Simulation summary

Crystal  Symmetry  System  Functional  Remark  Result
Tc3Ge  P6_3/mmc  -  DFT (r2SCAN)  the magnetic order is undecided  net magnetization 0.00 μB/atom
Pd2Pt  C2/m  -  optB86b-vdW  -  crystal density 15.03 g cm⁻³; signed distance to the hull of all other phases (positive above) 2 meV atom⁻¹; electronic density of states at the Fermi level N(E_F) 2.18 per eV per atom
(0001) HgCd3Se8 surface  R-3  -  r2SCAN+rVV10  may be polar  surface energy γ 0.49 J/m2
Na9Sr(CN2)5(N3)  P4/mmm  (1 0 0) face  DFT (r2SCAN)  -  surface energy γ 0.56 J/m2